DFT results

formula, space group, case, theory, remark, result, expt.
YRh3C, Pm-3m, conduction electrons, HSE06 + SOC, -, 600 K Seebeck coefficient when doped to 1e+18 carriers per cubic centimeter -15 uV/K; 600 K Seebeck coefficient when doped to 1e+19 carriers per cubic centimeter -15 uV/K; 600 K Seebeck coefficient when doped to 1e+20 carriers per cubic centimeter -16 uV/K; 600 K Seebeck coefficient when doped to 1e+21 carriers per cubic centimeter -25 uV/K, -
BiMgO3, R3, -, r²SCAN, -, phonon free energy at 50 K 58 meV per atom; phonon free energy at 100 K 57 meV per atom; phonon free energy at 200 K 47 meV per atom; phonon free energy at 298 K 28 meV per atom; phonon free energy at 600 K -65 meV per atom; phonon free energy at 1000 K -245 meV per atom, -
Li2B4O7 (LTB), I41cd, mobile holes (h⁺), HSE06 + SOC, "The holes are so heavy that they may hop rather than move in bands, which the calculation assumes", 600 K Seebeck coefficient when doped to 1e+18 carriers per cubic centimeter 796 uV/K; 600 K Seebeck coefficient when doped to 1e+19 carriers per cubic centimeter 597 uV/K; 600 K Seebeck coefficient when doped to 1e+20 carriers per cubic centimeter 398 uV/K; 600 K Seebeck coefficient when doped to 1e+21 carriers per cubic centimeter 195 uV/K, -
Mg2PtSi, P63/mmc, -, PBEsol + SOC, -, electron–phonon coupling constant λ 0.27; partial λ of the lowest three phonon branches relative to λ_tot 27 %; superconducting transition temperature 0.00 K; anisotropic Tc 0.00 K; γ (with electron-phonon mass enhancement) 2.6 mJ/(K² mol of formula units); density of states at the Fermi level for both spins 0.22 per eV per atom, -
3R-tungsten disulfide, -, -, r2SCAN+rVV10, -, "rate of change of the top mode's frequency with pressure 1.8 cm-1/GPa; Grüneisen constant of the highest-frequency vibration 0.16; lowest mode Grüneisen parameter γi, excluding modes below 50 cm-1 0.16; B 39 GPa", WS2 (P63/mmc): bulk modulus 61 GPa
MgZrIrAl, F-43m, -, r²SCAN, signs depend on the cell's orientation, r41 (electronic contribution) 0.18 pm/V, -
La2TiTaN5, Cmc21, -, r²SCAN, -, V/N 13.8 A^3/atom, -
Rb4PbBr6, R-3c, -, r2SCAN+rVV10 and r2SCAN, -, Fröhlich coupling constant α for electrons 7.02; Frohlich coupling strength for holes 8.48; average energy of the polar longitudinal-optic modes 16 meV, -
Nb4SiTe4, Pbam, temperature: 300 K, r2SCAN+rVV10, -, median group speed of heat-carrying modes in the direction of best heat conduction 2.2 km s⁻¹; median relaxation time of heat-carrying phonons along the highest-κ direction 29 ps, -
Zn2VO3(PO4), Cm, -, r²SCAN, signs depend on the cell's orientation, piezoelectric tensor component e11 2.17 C m⁻²; piezoelectric tensor component e12 -0.08 C m⁻²; piezoelectric tensor component e13 0.08 C m⁻²; piezoelectric tensor component e15 -0.90 C m⁻²; piezoelectric tensor component e24 0.05 C m⁻²; piezoelectric tensor component e26 0.45 C m⁻², -
CaLaMgAl2Si3O12(OH), P21/m, -, r²SCAN, -, phonon free energy at 50 K 98 meV per atom; phonon free energy at 100 K 97 meV per atom; phonon free energy at 200 K 91 meV per atom; phonon free energy at 298 K 80 meV per atom; phonon free energy at 600 K 14 meV per atom; phonon free energy at 1000 K -125 meV per atom, -
BiAsSe, Pnma, at 600 K, r2SCAN+rVV10, -, median vg of heat-carrying phonons along the direction of lowest κ 1.0 km s⁻¹; median lifetime of heat-carrying phonons along the direction of lowest thermal conductivity 16 ps, -
Ba2MgO3, C2/c, -, r²SCAN, -, formation energy -2.80 eV per atom, -
Sr5Ga2N4, Cmce, -, r²SCAN, -, 1D u_rms(Sr) at 0 K 0.043 angstrom; 1D u_rms(Ga) at 0 K 0.046 angstrom; 1D u_rms(N) at 0 K 0.061 angstrom, -
NiGa2S4 (nickel gallium sulfide), P-3m1, temperature: 600 K, r2SCAN+rVV10, -, third- to second-order force ratio F3/F2 in percent at classical thermal displacements 24; four-phonon percentage of the total scattering rate of heat-carrying phonons 10; wave-like tunneling share of κL in percent 1, -
Be(H2PO2)2 (beryllium hypophosphite), P41212, mobile holes (h⁺), r2SCAN + SOC, -, 900 K Seebeck coefficient when doped to 1e+18 carriers per cubic centimeter 794 uV/K; 900 K Seebeck coefficient when doped to 1e+19 carriers per cubic centimeter 595 uV/K; 900 K Seebeck coefficient when doped to 1e+20 carriers per cubic centimeter 397 uV/K; 900 K Seebeck coefficient when doped to 1e+21 carriers per cubic centimeter 199 uV/K, -
ZnTiAs2O6, Cm, -, r²SCAN, signs depend on the cell's orientation, ionic part of the EO coefficient r33 -4.94 pm/V; ionic part of the EO coefficient r11 3.18 pm/V; ionic part of the EO coefficient r62 -1.01 pm/V; ionic part of the EO coefficient r21 0.08 pm/V; ionic part of the EO coefficient r51 -0.60 pm/V; ionic part of the EO coefficient r13 0.60 pm/V, -
ordered W0.875Mo0.125Se2, P-6m2, -, r²SCAN, -, one-dimensional root-mean-square displacement of selenium at 0 K 3.6 pm; one-dimensional root-mean-square displacement of selenium at 300 K 7.4 pm; one-dimensional root-mean-square displacement of molybdenum at 0 K 3.1 pm; one-dimensional root-mean-square displacement of molybdenum at 300 K 6.6 pm; one-dimensional root-mean-square displacement of tungsten at 0 K 2.7 pm; one-dimensional root-mean-square displacement of tungsten at 300 K 6.6 pm, -
CsCuS4, P212121, -, r2SCAN+rVV10, -, 1D u_rms(Cs) at 0 K 0.050 angstrom; 1D u_rms(Cu) at 0 K 0.052 angstrom; 1D u_rms(S) at 0 K 0.058 angstrom, -
Ag3CuIn4Te8, P-4, conduction electrons, HSE06 + SOC, -, 900 K Seebeck coefficient when doped to 1e+18 carriers per cubic centimeter -332 uV/K; 900 K Seebeck coefficient when doped to 1e+19 carriers per cubic centimeter -166 uV/K; 900 K Seebeck coefficient when doped to 1e+20 carriers per cubic centimeter -96 uV/K, -
Ba2GeO4, Pnma, at 600 K, r²SCAN, -, lattice thermal conductivity κL of an individual 100 nm crystallite along the a axis 0.77 W m⁻¹ K⁻¹; lattice contribution to the thermal conductivity along b within one grain of size 100 nm 0.95 W m⁻¹ K⁻¹; lattice thermal conductivity along the c axis within a single 100 nm grain 1.1 W m⁻¹ K⁻¹, -
topaz-type Al2GeO4F2, -, conduction electrons, r2SCAN + SOC, -, 900 K Seebeck coefficient when doped to 1e+18 carriers per cubic centimeter -536 uV/K; 900 K Seebeck coefficient when doped to 1e+19 carriers per cubic centimeter -340 uV/K; 900 K Seebeck coefficient when doped to 1e+20 carriers per cubic centimeter -158 uV/K, -
InAlS3, Cmc21, at 300 K, r2SCAN+rVV10, -, median group speed of heat-carrying modes in the direction of best heat conduction 2.2 km s⁻¹; median relaxation time of heat-carrying phonons along the highest-κ direction 21 ps, -
SrBiO3, P21/c, electrons, r2SCAN + SOC, "The undoped crystal's own electrons and holes change the coefficient by 10 μV/K or more up to 10¹⁸ per cm³ at 600 K and up to 10¹⁹ at 900 K, and the second set's often at heavier doping and lower temperature too. Those values hang on the gap, and on giving electrons and holes the same relaxation time. r2SCAN usually makes a gap too narrow. HSE06 gives these bands a gap of 1.06 eV", 300 K Seebeck coefficient when doped to 1e+18 carriers per cubic centimeter -381 uV/K; 300 K Seebeck coefficient when doped to 1e+19 carriers per cubic centimeter -194 uV/K; 300 K Seebeck coefficient when doped to 1e+20 carriers per cubic centimeter -80 uV/K; 300 K Seebeck coefficient when doped to 1e+21 carriers per cubic centimeter -36 uV/K, -
CaLaGaO4, Pnma, -, r²SCAN, -, "direction-averaged coefficient of linear thermal expansion (CLTE) at 300 K 6.5 10⁻⁶/K; mean CLTE, 300 K to 1000 K 7.7 10⁻⁶/K; fully quasi-harmonic thermal expansion coefficient at 300 K 6.7 10⁻⁶/K; Gruneisen constant at 300 K 1.01; thermal pressure slope αV·KT at 300 K 2.2 MPa/K; ZPE-induced relative change in equilibrium volume 0.62 % of volume", -
BaMgO2, P3121, -, r²SCAN, -, powder SHG coefficient 1.74 pm/V; largest nonlinear optical coefficient d with fundamental and second harmonic polarised in the same direction 2.52 pm/V; Miller coefficient 0.126 pm/V, -
Li2ZrTeO6, R3, -, r²SCAN, -, average vibrational frequency of the lithium atoms 355 cm-1; average vibrational frequency of the zirconium atoms 223 cm-1; average vibrational frequency of the tellurium atoms 264 cm-1; average vibrational frequency of the oxygen atoms 448 cm-1, -
Ca3AlN3, Cmce, temperature: 300 K, r²SCAN, -, 50% quantile of the κL-weighted phonon frequency distribution 73 cm-1; 90% quantile of the κL-weighted phonon frequency distribution 208 cm-1, -
Sn3IrS8, C2/m, temperature: 300 K, r2SCAN+rVV10, -, median MFP of heat-carrying phonons 62 nm; median vg of heat-carrying phonons 3.0 km s⁻¹; median relaxation time of heat-carrying phonons 20 ps, -
Cu2Ga2TeS3, C2, -, r²SCAN, -, calculated min. direct gap (incl. SOC) 0.96 eV, -
Sc2(SeO3)(SeO4)(TeO3), P21/c, -, r²SCAN, -, 1D u_rms(Sc) at 298 K 0.090 angstrom; 1D u_rms(Te) at 298 K 0.086 angstrom; 1D u_rms(Se) at 298 K 0.091 angstrom; 1D u_rms(O) at 298 K 0.122 angstrom, -
Cu2SnS3 (dicopper tin trisulfide), Cmc21, conduction electrons, r2SCAN + SOC, "The undoped crystal's own electrons and holes change the coefficient by 10 μV/K or more up to 10¹⁸ per cm³ at 300 K, up to 10¹⁹ at 600 K and up to 10²⁰ at 900 K, and the second set's often at heavier doping and lower temperature too. Those values hang on the gap, and on giving electrons and holes the same relaxation time. r2SCAN usually makes a gap too narrow. HSE06 gives these bands a gap of 0.70 eV", 900 K Seebeck coefficient when doped to 1e+18 carriers per cubic centimeter -65 uV/K; 900 K Seebeck coefficient when doped to 1e+19 carriers per cubic centimeter -79 uV/K; 900 K Seebeck coefficient when doped to 1e+20 carriers per cubic centimeter -124 uV/K, -